Ti-terminated PbTiO₃(100) with a Pt₃Sn(111) overlayer was studied in r2SCAN+rVV10 with HSE06 band edges, where its electron barrier equals 1.41 eV.
Within r2SCAN+rVV10 with HSE06 band edges, the tetragonal Hf₃Si₂(110)/cubic AlAs(110) contact (remark: this method failed a lab check: a barrier's change between two metals on one substrate) is found to have an electron barrier of 0.73 eV and a hole barrier of 1.25 eV.
the NaCl-type PaAs(100)/monoclinic As₂Te₃(100) contact was studied in r2SCAN+rVV10 with HSE06 band edges (remark: this method failed a lab check: a barrier's change between two metals on one substrate), where its electron barrier equals -0.10 eV and its hole barrier equals 0.76 eV.
Within r2SCAN with HSE06 band edges, Ti5Si3 on Ga2AsSb(001) (remark: this method failed a lab check: a barrier's change between two contacts on one III–V crystal; this method failed a lab check: a barrier's change between two nitrides or other such compounds on Si or Ge) is found to have an electron barrier of 0.28 eV and a hole barrier of 0.13 eV.
the 3C-Ag(111)/rhombohedral NiTiO₃(0001) contact was studied in r2SCAN+rVV10 with HSE06 band edges (remark: this method failed a lab check: a barrier's change between two metals on one substrate), where its electron barrier equals 1.73 eV and its hole barrier equals 2.43 eV.
Within r2SCAN+rVV10 with HSE06 band edges, WSi₂N₄ monolayer on an As(0001) electrode (remark: this method failed a lab check: a barrier's change between two contacts, against spectra) is found to have an electron barrier of 1.509 eV and a hole barrier of 1.185 eV.
Within r2SCAN with hybrid band edges, 4H-SiC covered by amorphous La₀.₆Si₀.₄O₁.₇ (remark: a learned potential made the glass; this method failed a lab check: barrier for electrons) is found to have an electron barrier of 1.641 eV.
4H-SiC covered by amorphous Nb₀.₇Al₀.₃O₂.₂ was studied in r2SCAN with hybrid band edges (remark: a learned potential made the glass; this method failed a lab check: barrier for electrons), where its electron barrier equals -0.05 eV.
a NiAl contact to InAlAs₂(001) was studied in r2SCAN with HSE06 band edges (remark: this method failed a lab check: a barrier's change between two contacts on one III–V crystal; this method failed a lab check: a barrier's change between two nitrides or other such compounds on Si or Ge), where its electron barrier equals 0.52 eV and its hole barrier equals 0.84 eV.
Within r2SCAN+rVV10 with HSE06 band edges, Sr-terminated SrHfO₃(010) with a W(110) overlayer is found to have an electron barrier of 1.54 eV.
Within r2SCAN with HSE06 band edges, Hf2Pd on InAlAs2(110) (remark: this method failed its lab check) is found to have an electron barrier of 0.34 eV and a hole barrier of 1.02 eV.
Within r2SCAN+rVV10 with HSE06 band edges, I4/mcm Hf2Si(211) on P-6m2 InSe(0001) (remark: this method failed a lab check: a barrier's change between two metals on one substrate) is found to have an electron barrier of 0.60 eV and a hole barrier of 0.50 eV.